Computed values

We ran harmonic transition-state theory on optB88-vdW//rev-vdW-DF2 on the reaction Ru(EtCp)(dmpd)* + O* → Ru(CH3C(CH)CHC(CH2)CH3)(EtCp)* + OH* on Ru(0001) precovered with 7.5 O per nm² (1.59 nm² cell, dmpd: 2,4-dimethylpentadienyl) (remark: the same calculation in rev-vdW-DF2 missed its lab check on clean surfaces' barriers; may be too fast, as any rise to the separated fragments isn't counted) and found that its log10 of the forward rate constant in s⁻¹ (200 °C, per site at unit coverages) is 5.0, its log10 of the forward rate constant in s⁻¹ (300 °C, per site at unit coverages) is 6.5 and its log10 of the forward rate constant in s⁻¹ (400 °C, per site at unit coverages) is 7.5.
When the reaction CH3CHCHCCH* → CH3CCHCCH* + H* on Mo(321) is calculated with harmonic transition-state theory on RPBE//rev-vdW-DF2, the log10 of the forward rate constant in s⁻¹ (200 °C) is 9.2, the log10 of the forward rate constant in s⁻¹ (300 °C) is 9.9, the log10 of the forward rate constant in s⁻¹ (400 °C) is 10.5, the log10 of the backward rate constant in s⁻¹ (300 °C, per site at unit coverages) is 1.8 and the log10 of the reaction probability per collision from the gas (300 °C) is 0.0.
When the reaction Rh(acac)3* → Rh(CH3C(O)CHC(CH2)O)(acac)2* + H* on Rh(111) precovered with 2.5 CH3 per nm² (1.57 nm² cell, acac: acetylacetonate) is calculated with harmonic transition-state theory on r2SCAN+rVV10//rev-vdW-DF2 (remark: the same calculation in rev-vdW-DF2 missed its lab check on clean surfaces' barriers; the search may have missed a lower arrangement of the layer; the slab's lower magnetic state isn't used; may be too fast, as any rise to the separated fragments isn't counted), the log10 of the forward rate constant in s⁻¹ (200 °C) is 10.6, the log10 of the forward rate constant in s⁻¹ (300 °C) is 11.1 and the log10 of the forward rate constant in s⁻¹ (400 °C) is 11.5.